First-principles data

1. MnMoO4 (space group I41md): r2SCAN net magnetization 0.83 μ_B/atom
2. orthorhombic RbLuPtTeO7 (space group Ima2): PBEsol net magnetization 0.00 μ_B/atom
3. MnPtSi2 (space group P21/m): PBEsol net magnetization 0.00 μ_B/atom
4. Nb4SiC3 MAX phase: r2SCAN net magnetization 0.00 μ_B/atom
5. NbFeNiAs (space group Cmcm): r2SCAN+rVV10 (remark: the magnetic order is undecided) net magnetization 0.82 μ_B/atom
6. orthorhombic RuWO4N (space group Pccn): r2SCAN+rVV10 net magnetization 0.00 μ_B/atom
7. orthorhombic calcium copper nitride Ca2Cu5N3 (space group Pmm2): r2SCAN net magnetization 0.01 μ_B/atom
8. trigonal manganese iron selenide Mn4Fe3Se8 (space group P-3m1): r2SCAN net magnetization 0.40 μ_B/atom
9. tetragonal yttrium copper germanide YCu3Ge2 (space group I4/mmm): r2SCAN net magnetization 0.00 μ_B/atom
10. monoclinic nickel selenide NiSe4 (space group P21/c): r2SCAN+rVV10 net magnetization 0.04 μ_B/atom
11. tetragonal manganese germanide Mn7Ge3 (space group I4/mmm): r2SCAN+rVV10 net magnetization 0.00 μ_B/atom
12. orthorhombic Rb3Na2SiP3 (space group Cmce): LAK net magnetization 0.00 μ_B/atom
13. orthorhombic zirconium selenide Zr2Se5 (space group Pmmn): r2SCAN+rVV10 net magnetization 0.00 μ_B/atom
14. tetragonal lanthanum tungsten nitride LaW4N5 (space group P4/mmm): r2SCAN net magnetization 0.00 μ_B/atom
15. orthorhombic Ca-Mn-Al compound CaMn5Al7 (space group Imm2): r2SCAN net magnetization 0.00 μ_B/atom
16. orthorhombic magnesium phosphide MgP2 (space group Cmc21): r2SCAN net magnetization 0.00 μ_B/atom
17. cubic BAs: r2SCAN+rVV10 net magnetization 0.00 μ_B/atom
18. orthorhombic Ga2SiTe5 (space group Cmc21): r2SCAN+rVV10 net magnetization 0.00 μ_B/atom
19. hexagonal Mn-Pd-Ga compound MnPdGa (space group P63/mmc): r2SCAN net magnetization 1.35 μ_B/atom
20. tetragonal scandium vanadium germanide ScV2Ge (space group P4/mmm): r2SCAN net magnetization 0.00 μ_B/atom
21. Hf2V3Ga (space group P63/mmc): r2SCAN (remark: the magnetic order is undecided) net magnetization 0.14 μ_B/atom
22. triclinic lanthanum yttrium nickel telluride LaYNi2Te5 (space group P1): r2SCAN+rVV10 net magnetization 0.00 μ_B/atom
23. orthorhombic manganese iron aluminum boride Mn2Fe2AlB4 (space group Immm): PBEsol net magnetization 0.58 μ_B/atom
24. rhombohedral barium manganese iron fluoride BaMn3FeF11 (space group R3c): r2SCAN net magnetization 0.62 μ_B/atom